Computed values

Crystal; System; Functional; Remark; Excess stress per face along the cell's 5.01 Å edge (positive if tensile) [N/m]; Excess stress per face perpendicular to the cell's 5.01 Å edge (positive if tensile) [N/m]; Magnitude of the shear excess stress per face along the cell's 5.01 Å edge [N/m]
polar o-phase (Pca21) HfO2 (001) film with 6 layers of metal ions and vacuum on both sides; polar axis: c, cell area: 26 Å², H2O uptake: 4 per face per cell, face labels: as-cut polarization; r²SCAN+rVV10; "not checked against measurements; the film left that phase as it relaxed, and what it became depends on the search"; -7.17; -7.62; 0.11